Calculations on trigonal ordered TiS1.5Se0.5 (P3m1, No. 156) with r2SCAN+D3(BJ) yield a lattice constant a of 3.434 Å and a c lattice constant of 11.60 Å.
Calculations on a 2D slab of 3R-gallium selenide (2-layer slab) with DFT-LDA yield an electron affinity (EA) of 4.4 eV. Experiment gives GaSe (phase not stated) an electron affinity of 3.35 eV.
With MACE-MPA-0 (machine-learned potential), we obtain for orthorhombic FeCuSrO3 (Amm2, No. 38) a lowest zone-centre optic mode frequency (negative when imaginary) of 79.66 1/cm.
Calculations on the (11-20) surface of GaAl4Sb5 (R3m) (8.8 Å film) with DFT (PBE) yield an electron affinity (EA) of 4.0 eV.